Computed values

formula, system, functional, remark, "relative potential energy (reference: substrate at rest, projectile far from the surface) [eV]"
dimerized Si(100) (2×1) with a single Br chemisorbed on every dimer atom, "one impact of a neutral 50 eV Ar atom, incident along the normal, on a line that passes 0.93 Å from Br 2.1 Å above the top and 0.70 Å from Si at the top, slab at 0 K, at the moment of the greatest force on the projectile", r²SCAN, "not checked against measurements; one trajectory, not a mean", 22.55
α-quartz SiO2(0001) with 9.7 geminal silanols per nm² and an OH-for-F exchange density of 6.3 nm⁻², "one impact of a neutral 50 eV Ar atom, incident along the normal, on a line that passes 0.42 Å from F at the top and 1.70 Å from H 0.1 Å below the top, slab at 0 K, at the moment of the greatest force on the projectile", RPBE on r2SCAN geometries, "not checked against measurements; one trajectory, not a mean", 18.06
pristine amorphous Al2O3 surface, "one impact of a neutral 15 eV Ar atom, incident along the normal, on a line that passes 0.79 Å from O 0.6 Å below the top and 0.88 Å from Al 1.2 Å below the top, slab at 0 K, at the moment of the greatest force on the projectile", r2SCAN+rVV10 on r2SCAN geometries, "not checked against measurements; one trajectory, not a mean; a learned potential made the glass", 8.78
GaN(0001) with three Cl for every four top Ga atoms, "one impact of a neutral 25 eV Xe atom, incident along the normal, on a line that passes 1.42 Å from Cl 1.8 Å above the top and 0.16 Å from Ga 0.1 Å below the top, slab at 0 K, at the moment of the greatest force on the projectile", PBEsol on r2SCAN geometries, "not checked against measurements; one trajectory, not a mean", 9.83